Simulation summary

RbAg2SbS4 (space group P3221) / r2SCAN+rVV10 / enthalpy of formation: -0.5 eV/atom
spinel Sn₃N₄ (space group #227) / r2SCAN+rVV10, corrected for spin-orbit coupling / enthalpy of formation: 0.0 eV/atom
rocksalt MgS / vdW-DF-cx / lattice constant a: 5.205 Å; vs measured: a = 5.2 Å (cubic, 298 K)
orthorhombic CsCdAuS₂ (space group #67), r2SCAN+rVV10 optimized structure / LC-ωPBE / theoretical minimum direct energy gap: 7.72 eV